First-principles data

DFT-r2SCAN run on PtNi2Hf (Cmcm) finished: average net Bader charge per Hf atom = 1.78 e, average net Bader charge per Ni atom = -0.28 e, average net Bader charge per Pt atom = -1.22 e
r²SCAN+rVV10 run on Fr2KSbI6 (Fm-3m) finished: average net Bader charge per Fr atom = 0.87 e, average net Bader charge per K atom = 0.79 e, average net Bader charge per Sb atom = 1.12 e, average net Bader charge per I atom = -0.61 e
DFT-r2SCAN run on Ti2V3W2 (R-3m) finished: average net Bader charge per Ti atom = 1.06 e, average net Bader charge per V atom = 0.08 e, average net Bader charge per W atom = -1.18 e
DFT-r2SCAN run on AlScSi (Pnma) finished: average net Bader charge per Sc atom = 1.41 e, average net Bader charge per Al atom = 1.27 e, average net Bader charge per Si atom = -2.69 e
r²SCAN+U run on MnGe2O6 (P42/mnm) finished: average net Bader charge per Mn atom = 2.08 e, average net Bader charge per Ge atom = 2.59 e, average net Bader charge per O atom = -1.21 e
DFT-r2SCAN run on La2Zn4AlSi3 (P-4m2) finished: average net Bader charge per La atom = 1.46 e, average net Bader charge per Zn atom = -0.31 e, average net Bader charge per Al atom = 0.75 e, average net Bader charge per Si atom = -0.81 e
r²SCAN+rVV10 run on SiC6N4H8F6 (Cmmm) finished: average net Bader charge per Si atom = 3.41 e, average net Bader charge per C atom = 0.34 e, average net Bader charge per N atom = -0.86 e, average net Bader charge per H atom = 0.40 e, average net Bader charge per F atom = -0.87 e
DFT-r2SCAN run on Ir3BaSi2 (P6/mmm) finished: average net Bader charge per Ba atom = 1.29 e, average net Bader charge per Ir atom = -1.07 e, average net Bader charge per Si atom = 0.95 e